| Formula | System | Method | Remark | Thermochemical threshold at 0 K [eV] |
|---|---|---|---|---|
| electron ionization of gaseous CH3CF2 with neutral loss of CF2 to leave CH3⁺ and 2 free electrons | parent molecule: 1,1-difluoroethyl radical | PBE0-D3(BJ)//ωB97X-D3(BJ) | not checked against measurements | 12.80 |
| the gas-phase dissociative electron attachment e⁻ + SiF2(NEtMe) → SiF(NEtMe)⁻ + F | - | CCSD(T)//ωB97X-D3(BJ) | not checked against measurements | 4.77 |
| gas-phase dissociative electron attachment e⁻ + Hf(EtCp)(NMe2) → Hf(EtCp) + NMe2⁻ | - | r²SCAN-D4//ωB97X-D3(BJ) | not checked against measurements | 3.34 |
| the gas-phase dissociative electron attachment e⁻ + AuCl(CO) → Au(CO)⁻ + Cl | - | CCSD(T)//ωB97X-D3(BJ) | not checked against measurements | 2.78 |
| process InFI(g) + e⁻ → InF(g) + I⁺(g) + 2e⁻ | - | B2GP-PLYP-D3(BJ)//ωB97X-D3(BJ) | not checked against measurements | 11.01 |
| the gas-phase ion-pair formation e⁻ + InMeF(dmp) → InF(dmp)⁺ + CH3⁻ + e⁻ | dmp: 3-dimethylaminopropyl | B2GP-PLYP-D3(BJ)//ωB97X-D3(BJ) | not checked against measurements | 8.69 |
| gas-phase ion-pair formation e⁻ + SiMe2(vinyl) → SiMe2⁺ + C2H3⁻ + e⁻ | - | r²SCAN-D4//ωB97X-D3(BJ) | not checked against measurements | 10.27 |
| gas-phase ion-pair formation e⁻ + Co(CO)(NO)(NCMe) → Co(CO)(NCMe)⁺ + NO⁻ + e⁻ | NCMe: acetonitrile | B2GP-PLYP-D3(BJ)//ωB97X-D3(BJ) | not checked against measurements | 6.92 |
| gas-phase ion-pair formation e⁻ + MoCp(CO) → MoCp⁻ + CO⁺ + e⁻ | - | CCSD(T)//ωB97X-D3(BJ) | not checked against measurements; some of this molecule's thresholds have a large triples correction; a ground state's spin is unsure | 15.15 |
| gas-phase dissociative ionization e⁻ + GaMe(PH3) → GaMe + PH3⁺ + 2 e⁻ | - | PBE0-D3(BJ)//ωB97X-D3(BJ) | not checked against measurements | 9.88 |
| dissociative electron attachment to gas-phase OsH3 yielding OsH2⁻ + H | - | B2GP-PLYP-D3(BJ)//ωB97X-D3(BJ) | not checked against measurements | 1.59 |
| dissociative electron attachment to gas-phase SnCl3(OSiH3) yielding Cl⁻ and SnCl2(OSiH3) | - | PBE0-D3(BJ)//ωB97X-D3(BJ) | not checked against measurements | 0.01 |
| the gas-phase ion-pair formation e⁻ + Zn(NH2) → Zn⁺ + NH2⁻ + e⁻ | - | r²SCAN-D4//ωB97X-D3(BJ) | not checked against measurements | 10.02 |
| gas-phase dissociative ionization e⁻ + HfCl3(NHMe) → HfCl2(NHMe)⁺ + Cl + 2 e⁻ | - | r²SCAN-D4//ωB97X-D3(BJ) | not checked against measurements | 12.22 |
| loss of neutral AlH on electron ionization of gaseous AlH(NiPr2) to leave a rearranged NiPr2⁺ cation and 2 free electrons | - | ωB97M-V//ωB97X-D3(BJ) | not checked against measurements | 7.34 |
| dissociative (e,2e) reaction of gas-phase PtF leading to F⁺ and atomic Pt | - | B2GP-PLYP-D3(BJ)//ωB97X-D3(BJ) | not checked against measurements; a ground state's spin is unsure | 20.79 |
| the gas-phase dissociative ionization e⁻ + GeI → Ge⁺ + I + 2 e⁻ | - | r²SCAN-D4//ωB97X-D3(BJ) | not checked against measurements | 10.98 |
| gas-phase dissociative electron attachment e⁻ + Sn(hmds) → Sn + hmds⁻ | hmds: bis(trimethylsilyl)amido | B2GP-PLYP-D3(BJ)//ωB97X-D3(BJ) | not checked against measurements; an atom's spin-orbit lowering may be too small | 0.81 |
| gas-phase DI channel e⁻ + TaI3 → 2e⁻ + TaI2⁺ + I | - | r²SCAN-D4//ωB97X-D3(BJ) | not checked against measurements; includes a large, rough spin-orbit shift; a ground state's spin is unsure | 10.69 |
| dissociative electron attachment to gas-phase SnF2Cl2 yielding SnF2Cl⁻ + Cl | - | r²SCAN-D4//ωB97X-D3(BJ) | not checked against measurements | -0.49 |
| gas-phase dissociative ionization e⁻ + Ru(CO)3(tBu-dad) → Ru(CO)2(tBu-dad)⁺ + CO + 2 e⁻ | tBu-dad: 1,4-di-tert-butyl-1,4-diazabutadiene | ωB97M-V//ωB97X-D3(BJ) | not checked against measurements; far from the other functionals | 6.80 |
| the gas-phase dissociative electron attachment e⁻ + GaBr3(thf) → GaBr2(thf)⁻ (as loosely held pieces) + Br | thf: tetrahydrofuran | PBE0-D3(BJ)//ωB97X-D3(BJ) | not checked against measurements | 1.20 |
| process SiHBrI2(g) + e⁻ → SiBrI2(g) + H⁺(g) + 2e⁻ | - | B2GP-PLYP-D3(BJ)//ωB97X-D3(BJ) | not checked against measurements | 17.05 |
| the gas-phase dissociative electron attachment e⁻ + ZnMe(GeH3) → ZnMe⁻ + GeH3 | - | CCSD(T)//ωB97X-D3(BJ) | not checked against measurements | 2.12 |